| formula | symmetry | case | theory | remark | surface energy γ [J m⁻²] |
|---|---|---|---|---|---|
| Ba4SbTe2Br | I4/mmm | (100) facet, 3.4 Å slab | PBEsol | - | 0.36 |
| Fr2AsOF5 | I4mm | (100) surface, 6.4 Å film | r2SCAN | - | 0.15 |
| Mg2LaY2 | Cmcm | (001) surface, 11.0 Å film | HSE06 | doubtful: it includes the strain energy of another functional's geometry | 0.92 |
| VRu3 | P6_3/mmc | (10-10) facet, 4.7 Å slab | r2SCAN | - | 2.59 |
| Sc7Rh2Se2 | Imm2 | (010) surface, 14.0 Å film | PBEsol | - | 1.90 |
| Y3PSb2 | I4/mmm | (110) facet, 11.9 Å slab | MACE-MPA-0 (machine-learned potential) | - | 0.53 |
| ordered Mg0.5Cd0.5S0.5Se0.5 | Cm | (010) facet, 10.4 Å slab | PBEsol | - | 0.42 |
| MoPt3Ni3 | P63/m | (0001) surface, 10.7 Å film | vdW-DF2 | doubtful: it includes the strain energy of another functional's geometry | 1.09 |
| Fe2Ge | I4/mmm | (001) facet, 11.6 Å slab | PBEsol | - | 2.70 |
| PdCu4 | C2/m | (010) facet, 5.5 Å slab | mBEEF | doubtful: it includes the strain energy of another functional's geometry | 1.44 |
| HfGeO4 | Cmmm | (010) facet, 9.9 Å slab | MACE-MPA-0 (machine-learned potential) | - | 1.10 |
| SmCo2Ge2 | I4/mmm | (101) facet, 7.3 Å slab | PBEsol | - | 1.76 |